Q: What does r²SCAN+rVV10 give for the reaction Ru(tmm)(CO)3 → Ru(tmm)(CO)2* + CO* (Ru(tmm)(CO)3 = tricarbonyl(trimethylenemethane)ruthenium) at a full inhibitor layer of (dimethylamino)trimethylsilane (bound by SiMe3(NMe2) → SiC3H9* + C2H6N*; 1.1 per nm²), less one molecule per cell, on Ru(0001)-(2×2)-O (0.25 ML, hcp sites) (1.76 nm² cell)?
A: The q<sub>Bader</sub> of the reacting C atom at the transition state is 0.80 e.